- gaseous GeHI, name: iodogermylene: binary-encounter-Bethe (BEB) theory on Hartree-Fock orbitals with an ωB97M-V threshold (remark: not checked against measurements) total electron ionization cross section at 10 eV 0.254 Å², total electron ionization cross section at 12 eV 1.39 Å², total electron ionization cross section at 15 eV 3.45 Å², total electron ionization cross section at 20 eV 5.95 Å², total electron ionization cross section at 30 eV 8.64 Å², total electron ionization cross section at 50 eV 9.88 Å²
- pristine surface of amorphous InGaZnO₄, S atom (in C2H5S; bonded to C, and to 2 Zn of the surface) of reacted EtSH (split into C2H5S (on Zn) and H (on O)), θ = 0.86 nm⁻²: r²SCAN ΔSCF on r²SCAN+rVV10 geometries (remark: its lab check passed, but had no case like this; one small patch, and a learned potential made the glass; other products may be lower) S 2p3/2 BE (vs. E_vac of the adsorbate-free surface, one-point calibration to experiment) 168.16 eV
- IrSi (iridium monosilicide) [Pnma], antisite disorder, S_LRO = 0.90, versus 1 for the ordered crystal and 0 for random site occupancy: PBEsol (remark: a cell changed shape, which a film might not allow) typical Ir–Ir NN distance 2.78 Å, typical nearest-neighbor distance from Ir to Si 2.38 Å, typical Si–Si NN distance 2.70 Å
- L12 YPt3 [Pm-3m]: PBEsol + Boltzmann transport with electron-phonon scattering (remark: the same calculation in r2SCAN missed its lab check) phonon-limited electrical resistivity at 295 K 13.8 uOhm cm, electron mean free path at 295 K, ρλ/ρph 7.53 nm
- gas-phase reaction ReCp(CO)2(N2) → ReCp(CO)2 + N2: r²SCAN-D4//PBE0-D3(BJ) (remark: not checked against measurements) BDE at 298 K 172.6 kJ/mol
- amorphous multicomponent oxide with In, Ga and Zn cations in a mole ratio of 5:1:3, In atom (bonded to 5 O; 2.98 Å from the defect) at interstitial H (charge +1; as a hydroxyl; nearest metals In at 2.5 Å, In at 2.7 Å, Zn at 2.8 Å, In at 2.9 Å and In at 3.0 Å): HSE06 on r²SCAN geometries (remark: such values missed their lab check, which had only other elements; a learned potential made the glass) ¹¹⁵In NQCC (C_Q) -158 MHz
- amorphous multicomponent oxide with In, Ga and Zn cations in a mole ratio of 10:1:1, Ga atom (neighbours O at 1.80, 1.87 and 1.90 Å; H at 1.59 Å; nearest metal In at 3.03 Å; 1.59 Å from the defect) at an O vacancy holding one H (charge -1; as H on metal; the missing O was bonded to 2 In and 1 Ga; nearest metals Ga at 2.0 Å, In at 2.7 Å, In at 3.0 Å, In at 3.1 Å and In at 3.4 Å): r²SCAN ΔSCF (remark: not checked against measurements; a learned potential made the glass; it may ionize in a larger cell; metals trap two of the electrons, and in HSE06 such forms are almost never as stable as charge +1; includes a lasting rearrangement of the glass; without the cell's charged background, about 0.2 eV higher per unit of positive charge) Ga 2p XPS binding energy shift vs. the mean over Ga atoms in the defect-free film 0.15 eV
- 3C-silicon carbide, silicon-site tungsten, ground-state configuration in each charge state: DD-r²SCAN (remark: not checked against measurements) minimum principal component of the elastic dipole tensor, charge state +1, Fermi level at the valence band maximum (positive for expansion) 8.5 eV, intermediate principal value of the force dipole tensor (elastic dipole, positive for dilation of the crystal) in the +1 charge state, EF at the valence band top 8.5 eV, largest eigenvalue of the defect force-dipole tensor at charge +1, with the Fermi level at the valence band edge (positive when the defect expands the lattice) 12.0 eV
- gaseous SnMe2(OH)2, name: dihydroxodimethyltin: r²SCAN-D4//ωB97X-D3(BJ) (remark: not checked against measurements) vertical ionisation energy (VIE) 9.53 eV, AIE 9.18 eV, electron affinity E(optimized neutral) − E(optimized anion) 0.17 eV, vertical detachment energy of the anion 1.57 eV
- CH₃NH₂ adsorbate on Ru(101̄1): detailed balance with unit sticking on optB88-vdW//rev-vdW-DF2 (remark: the same calculation in rev-vdW-DF2 missed its lab check on binding energies) log10(k_des/s⁻¹) at 200 °C 2.0, log10(k_des/s⁻¹) at 300 °C 4.4, log10(k_des/s⁻¹) at 400 °C 6.1
- LaMgGa intermetallic [P6̄2m], cell and coordinates from the r²SCAN meta-GGA: r²SCAN + spin-orbit coupling a-axis ρ₀λ figure of merit in the constant-mean-free-path approximation 192 ×10⁻¹⁶ Ω m², c-axis ρ₀λ figure of merit in the constant-mean-free-path approximation 90.0 ×10⁻¹⁶ Ω m², constant-mean-free-path ρλ (harmonic mean over the three principal axes) 139 ×10⁻¹⁶ Ω m²
- clean TaC(100) surface with an adsorbed Ag_3 cluster, most stable configuration found, no reaction with the surface: PBEsol (remark: the same calculation in r2SCAN+rVV10 missed its lab check) average adatom–adatom binding energy per atom of the cluster, isolated-adatom reference (positive = attractive) 0.45 eV, adatom detachment energy (one atom, final state an isolated adatom) 0.81 eV, excess energy per atom relative to the bulk metal 0.82 eV, cluster binding energy per atom with respect to atoms in vacuum (> 0 if bound) 2.27 eV
- α-cristobalite SiO2(101) with 4.9 Si-H per nm², etch step (*O)3SiH + HF(g) + NH3(g) → (*O)2SiHF + *OH + NH3(g) (HF breaking the Si-O back bond, with NH3 as the proton's relay), in-plane cell area of 1.63 nm²: HSE06-D3(BJ)//r²SCAN+rVV10 calculated E_gap (thin slab, incl. surface states, before reaction) 8.44 eV, vacuum-referenced highest occupied eigenvalue of the slab prior to the step -8.95 eV, vacuum-referenced lowest unoccupied eigenvalue of the slab prior to the step -0.51 eV, calculated thin-slab band gap including surface states after the reaction step and removal of any gaseous product 8.08 eV, E_HOMO of the reacted slab (E_vac = 0, any gas product removed) -8.73 eV, lowest unoccupied energy level of the slab relative to vacuum after the reaction step and removal of any gaseous product -0.65 eV
- diamond cubic silicon, hydrogen–carbon defect pair (Hᵢ–Cᵢ), charge -1, C1 symmetry, atom: the defect's C, with 1 H and 3 Si as neighbours: r2SCAN largest principal self-force constant with all other atoms frozen 34.9 eV/Å², self-force constant along the middle principal axis with the rest of the lattice frozen 27.5 eV/Å², on-site IFC (softest axis, other atoms fixed) 18.0 eV/Å²
- β-Si3N4 [P63/m], Se on N's site, in its lowest form at each charge: DD-r²SCAN (remark: not checked against measurements) relaxation volume in charge state -3 with the Fermi level at the valence band maximum 4.2 Å^3, relaxation volume in charge state -3 with the Fermi level at the conduction band minimum -2.6 Å^3, biaxial strain coefficient of the formation energy ((001) plane, tensile strain positive) in charge state -3, Fermi energy at the valence-band maximum 131 meV/%, strain sensitivity of the defect formation energy under [100] uniaxial tensile stress, signed minimum over orientations (q = -3, Fermi level at VBM) -8 meV/%, max. dE_f/dε over orientations (uniaxial stress ∥ [100], tensile ε > 0, q = -3, EF = E_VBM) 80 meV/%
- the reaction Al(Me-amd)(CH3)* → Al(CH3)* + Me-amd* on Al/Rh-terminated RhAl(110), Me-amd: N,N'-dimethylacetamidinate: optB88-vdW//rev-vdW-DF2 (remark: this method puts whole depositions too far uphill) ΔE_rxn (species adsorbed separately) 0.24 eV
- wz-AlN:B (25 at.% of cations) with B in unbroken [0001] columns, σ = 0, Al₃₆B₁₂N₄₈ supercell: HSE06 (remark: the same calculation in r2SCAN+rVV10 missed its lab check) ion-clamped dielectric constant perpendicular to c 4.31, electronic dielectric constant along [0001] 4.47
- dissociation of adsorbed AlClI₃ into adsorbed AlI₃ and Cl on the Al/Ni-terminated NiAl(110) surface: r²SCAN+rVV10//rev-vdW-DF2 (remark: this method puts whole depositions too far uphill; an adsorbate has partly split) ΔE_rxn (species adsorbed separately) 0.60 eV
- PO adsorbate on the Al/Co-terminated CoAl(110) facet: r²SCAN+rVV10//rev-vdW-DF2 (remark: the same calculation in rev-vdW-DF2 missed its lab check; the slab's lower magnetic state isn't used) formation energy E_f with respect to gaseous H₂O, PH₃ and H₂ -1.98 eV
- a free-standing (010) film of 2 cation layers cut from polar orthorhombic (Pca21) Hf0.5Zr0.5O2, polar axis c, Hf and Zr in alternate planes, in-plane lattice relaxed, with areas as cut, bare: r²SCAN+rVV10 (remark: this method missed its lab check; the film left that phase as it relaxed, and what it became depends on the search) percentage change from bulk in the separation of cation layers 1 and 2 (labelled from the surface inwards, mean of upper and lower faces) -10.3 %
- Sr-doped monoclinic Hf₀.₅Zr₀.₅O₂ (P21/c) with Sr on 3.12% of cation sites and charge-compensating vacancies on 1.56% of O sites, in-plane lattice fixed to the polar phase's (001) plane at -1% biaxial strain, most stable orientation of this phase, one Zr₁₆Hf₁₅SrO₆₃ special quasirandom structure: PBEsol (remark: not checked against measurements) mean static relative permittivity at constant strain 19.0, clamped static out-of-plane κ for the long axis along the film normal and the 2-fold axis in the film plane 16.2, orientationally averaged ε∞ 5.11, smallest principal value of εr^S (static) 15.8, intermediate principal static κ at fixed strain 20.3, largest principal static dielectric constant at fixed strain 20.9
- Mo(110) (clean surface), bis(diethylamino)silane adsorbed on a full inhibitor layer of (dimethylamino)trimethylsilane (bound by SiMe3(NMe2) → SiC5H14N* + ½ H2; 2.0 per nm²), less one molecule per cell,, 1.54 nm² supercell, gas pressure 10 Pa: transition-state theory on optB88-vdW//r²SCAN+rVV10 (remark: not checked against measurements; with estimated vibrations) common logarithm of the fraction of sites occupied by the intact molecule at equilibrium at 250 °C, disregarding reactions 0.0
- gas-phase dissociative electron attachment e⁻ + YH(OEt)2 → YH(OEt)⁻ + OEt: ωB97M-V//ωB97X-D3(BJ) (remark: not checked against measurements; a structure keeps a stray imaginary mode) thermodynamic threshold (T = 0 K) 4.14 eV
- β-phase Ga₂O₃ (C2/m) at a doping level of 3.2×10²¹ cm⁻³ (Ta substituting for 8.33% of the Ga atoms), r2SCAN cell dimensions of the dopant-free crystal, periodic neutral dopants on 6-coordinate sites with O ligands, spin-orbit effects excluded: r2SCAN (remark: not checked against measurements; dopant states pin the Fermi level, so the carrier count is an estimate) mean energy of the third-lowest majority-spin Ta d level in the conduction band (above the valence band edge) 5.13 eV, bottom of the third-lowest majority-spin Ta d level in the conduction band (above the valence band edge) 5.08 eV, top of the third-lowest majority-spin Ta d level in the conduction band (above the valence band edge) 5.31 eV, filling of the third-lowest majority-spin Ta d level in the conduction band 0.0 %, share on Ta of the third-lowest majority-spin Ta d level in the conduction band 72 %
- MgHg₂ intermetallic [I4/mmm], cell and coordinates from the r²SCAN meta-GGA: r²SCAN + spin-orbit coupling G/A (ballistic) across (001) 0.431 ×10¹⁵ S/m², G/A (ballistic) across (100) 0.557 ×10¹⁵ S/m², G/A (ballistic) across (110) 0.574 ×10¹⁵ S/m², G/A (ballistic) across (101) 0.550 ×10¹⁵ S/m², G/A (ballistic) across (111) 0.573 ×10¹⁵ S/m²
- gaseous CH2C(OH)CHCO, 10 Pa in 100 Pa of N2: unimolecular rate theory on PBE0-D3(BJ) (remark: the same calculation in ωB97M-V missed its lab check on main-group rates; faster routes may be missing; the fastest channel needs a change of spin, so may be far slower; a species has a lower, rearranged form) log₁₀ k_uni,tot (s⁻¹), upper bound for one-step decomposition at T = 100 °C -22.2, log₁₀ k_uni,tot (s⁻¹), upper bound for one-step decomposition at T = 200 °C -14.6, log₁₀ k_uni,tot (s⁻¹), upper bound for one-step decomposition at T = 300 °C -9.2, log₁₀ k_uni,tot (s⁻¹), upper bound for one-step decomposition at T = 400 °C -5.2, temperature for an upper-limit total one-step unimolecular decomposition rate of 0.01 s⁻¹ 515 °C
- the gas-phase dissociative electron attachment e⁻ + SeI → Se⁻ + I: r²SCAN-D4//ωB97X-D3(BJ) (remark: not checked against measurements) thermodynamic threshold (T = 0 K) 0.10 eV
- the gas-phase reaction Ge(OMe)4 → GeH(OMe)3 + HCHO: ωB97M-V//PBE0-D3(BJ) (remark: not checked against measurements) one-step enthalpy of the transition state relative to the reactants at 298 K 271.1 kJ/mol, one-step activation free energy at 298 K and 1 bar 271 kJ/mol, one-step activation free energy at 500 K and 1 bar 270 kJ/mol, one-step activation free energy at 700 K and 1 bar 268 kJ/mol
- interstitial H in amorphous In-Ga oxide (In:Ga = 3:1), 180-atom sample no. 5, Fermi level at the conduction band minimum, against ½H2: HISS (remark: a learned potential made the glass; the activation energy is too high, to judge by measurements) formation energy of the most stable site plus percolation barrier for migration, charge +1 0.47 eV
- AlCpCl adsorbed on Al-terminated RuAl(100): optB88-vdW//rev-vdW-DF2 (remark: the same calculation in rev-vdW-DF2 missed its lab check) reaction energy to form it from solid aluminum and gaseous CH₄, HCl and H₂ 3.33 eV
- the reaction Al(CH3)ClF* → Al(CH3)F* + Cl* on Al-terminated Al3Ti(110): RPBE//rev-vdW-DF2 (remark: this method puts whole depositions too far uphill) ΔE_rxn (species adsorbed separately) 0.18 eV
- Si dangling bond (two Si and one O back bonds) near the interface of HfO₂ on Si(001) with a SiO₂ interlayer, 0.6 Å into the Si from interface 1, the upper (001) face of Si against SiO2, total charge 0, reaction: Si-H + H2O → Si-OH + H2: HISS (remark: one path at one site in one model; not checked against measurements) relative energy of the transition structure (zero: neutral passivated defect alone + gaseous H₂O) 2.02 eV